First-principles data

## gaseous Ru(NH2)(CO)2, name: amidodicarbonylruthenium
ωB97M-V//ωB97X-D3(BJ) results
remark: not checked against measurements; a ground state's spin is unsure
first adiabatic ionization energy: 7.83 eV

## reaction Rh(EtCp)(cod)* → Rh(cyclo[C(CHCH3)CHCHCHCH])(cod)* + H* on Rh(211) precovered with 7.9 O per nm², 1.78 nm² cell, cod: 1,5-cyclooctadiene
harmonic transition-state theory on rev-vdW-DF2 results
remark: this method missed its lab check on clean surfaces' barriers; the barrier may be too high, as the path starts above the reactants' lowest state; the surface itself rearranges; the layer rearranges into a higher form than its reference, and a lower one may exist; any barrier to entering the layer is left out; may be too fast, as any rise to the separated fragments isn't counted
log10 of the reactive sticking coefficient at 300 °C, neglecting site blocking by the layer: -4.1

## antipolar Pbca-ZrO2 with 6.25% of the host cations replaced by lanthanum and 1.56% of the oxygen sites left vacant to compensate, polar-phase (001) in-plane lattice, ε_∥ = -1%, this phase in its lowest-energy epitaxial orientation, single quasirandom Zr30La2O63 supercell
r2SCAN+rVV10 results
remark: not checked against measurements
energy relative to the polar orthorhombic Pca2_1 film: -11.4 meV per formula unit

## (101)-oriented alpha-cristobalite SiO2 with 4.9 Q3 Si-OH surface sites per nm², band of the bend of OH bonded to Si (mixed with the Si-O stretch of OH bonded to Si; motion of the slab's own bonds; the lower in wavenumber of 2 such; 4 modes per cell) at the reacting site before the step O-MoOCl3* + H2O → O-MoOCl2(OH)* + HCl (earlier: MoOCl4 binds at O-H and loses Cl as HCl), computational cell 1.6 nm² in area
PBEsol results
remark: not checked against measurements
IR intensity per cell with the field normal to the surface: 110 km/mol